DFT results

Crystal & Space group & System & Theory & Remark & Highest stable q [e] \\
\hline
theta-alumina & C2/m & V$_\text{O}$–V$_\text{O}$ center & hybrid DFT (HSE06) & v_O–v_O(+4) is lower with its parts further apart; v_O–v_O(+4) may not be converged; shallow levels aren't counted & 4 \\